the (100) Al2 Fe3 surface in Fdd2 (8.6 Å thin film) was studied in HSE (remark: doubtful: the cells may differ in a second way, such as a distortion that only some of them made, so their differences needn't come from the stated change), where its density of states within about 0.2 eV of the Fermi level equals 0.299 states/eV per atom, its spin polarisation near the Fermi level equals -5.73 % and its largest spin moment on one atom equals 3.093 μB.
Within GGA-PBEsol, the (110) Nb5 Ru3 surface in P4/mmm (4.5 Å thin film) is found to have a density of states within about 0.2 eV of the Fermi level of 1.243 states/eV per atom.
Within r²SCAN, the (110) Al1 Zn3 surface in P4/mmm (11.8 Å thin film) is found to have a density of states within about 0.2 eV of the Fermi level of 0.307 states/eV per atom.
N1 Sc2 Sn1 in P6₃/mmc was studied in optB88-vdW, where its density of states within about 0.2 eV of the Fermi level equals 0.320 states/eV per atom.
Ga1 Mg1 Pd1 in P6̄2m was studied in HSEsol, where its density of states within about 0.2 eV of the Fermi level equals 0.281 states/eV per atom.
Within GGA-PBEsol, the (110) Au5 Hf3 surface in P4/mmm (7.4 Å thin film) is found to have a density of states within about 0.2 eV of the Fermi level of 0.651 states/eV per atom.
Within HSE12, the (001) surface of La2Sb in Pnma (5.2 Å film) is found to have a density of states within about 0.2 eV of the Fermi level of 1.333 states/eV per atom.
A (001) film of Fe2PdNi6 (about 7 Å thick (on the ordered crystal's own axes), with Mn for the outermost Ni) was studied in r²SCAN, where its density of states within about 0.2 eV of the Fermi level equals 0.596 states/eV per atom, its spin polarisation near the Fermi level equals -48.23 % and its largest spin moment on one atom equals 4.086 μB.
Ga1 Sb2 Y6 in P6̄2m was studied in SG4, where its density of states within about 0.2 eV of the Fermi level equals 1.645 states/eV per atom.
the (110) C3 Hf2 Zr1 surface in I4/mmm (6.9 Å thin film) was studied in r2SCAN+SOC, where its density of states within about 0.2 eV of the Fermi level equals 0.143 states/eV per atom.
Within GAM, the (112̄0) Ba2 Rh2 Zn1 surface in R3̄m (8.9 Å thin film) is found to have a density of states within about 0.2 eV of the Fermi level of 0.794 states/eV per atom.
Within HSE, the (101) surface of Ti4TaAl5 in P4/mmm (8.3 Å film) is found to have a density of states within about 0.2 eV of the Fermi level of 0.532 states/eV per atom.
Within N12, the (100) Al1 Ba1 Ga3 surface in I4mm (11.4 Å thin film) (remark: doubtful) is found to have a density of states within about 0.2 eV of the Fermi level of 0.474 states/eV per atom.
Within HSE, a (001) film of Ta3Mo (about 11 Å thick ({332} on the underlying cubic axes), with Nb for the outermost Ta) is found to have a density of states within about 0.2 eV of the Fermi level of 0.685 states/eV per atom.
Within HSE, the (101̄0) In3 La3 Pt2 Rh1 surface in P6̄2m (13.3 Å thin film) is found to have a density of states within about 0.2 eV of the Fermi level of 0.548 states/eV per atom.
Within rMS-RPBEl, In1 Sb1 Sn1 in P3m1 is found to have a density of states within about 0.2 eV of the Fermi level of 0.399 states/eV per atom and a mean Fermi velocity of 8.678 10⁵ m/s.
Within GGA-PBEsol, a thin film exposing the (001) face of Co2 Ni1 (thickness ≈ 10 Å, indexed as {100} in the underlying cubic cell, Rh substituted for the outermost Co) (remark: doubtful) is found to have a density of states within about 0.2 eV of the Fermi level of 1.180 states/eV per atom and a spin polarisation near the Fermi level of -58.31 %.
A thin film exposing the (100) face of Ca1 Cu1 P2 (≈10-Å-thick layer, indices in the ordered crystal's lattice basis) was studied in TASK (remark: doubtful), where its density of states within about 0.2 eV of the Fermi level equals 0.320 states/eV per atom.
the (110) Mg1 Sc4 Zr1 surface in P4/mmm (11.3 Å thin film) was studied in WC, where its density of states within about 0.2 eV of the Fermi level equals 1.692 states/eV per atom.
A thin film exposing the (100) face of Hf1 Mg1 Sc1 (roughly 8 angstroms thick) was studied in mBEEF, where its density of states within about 0.2 eV of the Fermi level equals 1.173 states/eV per atom.
the (112̄0) In3 Se1 surface in R3̄m (3.9 Å thin film) was studied in rev-vdW-DF2, where its density of states within about 0.2 eV of the Fermi level equals 0.342 states/eV per atom.
Within HSEsol, the (100) Au1 Ba1 Mg2 Pt1 surface in I4mm (6.6 Å thin film) (remark: doubtful) is found to have a density of states within about 0.2 eV of the Fermi level of 0.230 states/eV per atom.
The (11-20) surface of Hf4SbAs2P in P-6m2 (3.8 Å film) was studied in r²SCAN, where its density of states within about 0.2 eV of the Fermi level equals 0.478 states/eV per atom.
Within r2SCAN+D3(BJ)-ATM, the (110) Ge1 Rh2 Zn1 surface in P4/mmm (6.4 Å thin film) is found to have a density of states within about 0.2 eV of the Fermi level of 0.461 states/eV per atom.
the (010) Ge2 La1 Ni1 surface in Pnma (10.5 Å thin film) was studied in HSE, where its density of states within about 0.2 eV of the Fermi level equals 0.392 states/eV per atom.
the (110) Fe1 In1 Rh2 surface in Fm3̄m (8.7 Å thin film) was studied in vdW-DF-cx, where its density of states within about 0.2 eV of the Fermi level equals 0.558 states/eV per atom, its spin polarisation near the Fermi level equals -49.75 % and its largest spin moment on one atom equals 3.286 μB.
The (100) surface of BaCoSi2 in Pmmn (9.7 Å film) was studied in r2SCAN+rVV10, where its density of states within about 0.2 eV of the Fermi level equals 0.706 states/eV per atom.
the (112̄0) Ga5 Sr1 surface in P6/mmm (6.8 Å thin film) was studied in HSE, where its density of states within about 0.2 eV of the Fermi level equals 0.235 states/eV per atom.
the (100) Pd5 Sn1 surface in C2/m (12.4 Å thin film) was studied in GGA-PBEsol, where its density of states within about 0.2 eV of the Fermi level equals 0.864 states/eV per atom.
the (001) Cr2 Rh3 surface in I4/mmm (9.1 Å thin film) was studied in HSE, where its density of states within about 0.2 eV of the Fermi level equals 0.650 states/eV per atom.
Within r²SCAN, ordered Mg₀.₅Zn₀.₅Hf₀.₅Zr₀.₅ in P4mm is found to have a density of states within about 0.2 eV of the Fermi level of 0.736 states/eV per atom and a mean Fermi velocity of 3.483 10⁵ m/s.
Within vdW-DF-cx, the (001) Ir6 Ti5 V1 surface in Immm (12.1 Å thin film) is found to have a density of states within about 0.2 eV of the Fermi level of 0.966 states/eV per atom, a spin polarisation near the Fermi level of -9.89 % and a largest spin moment on one atom of 0.917 μB.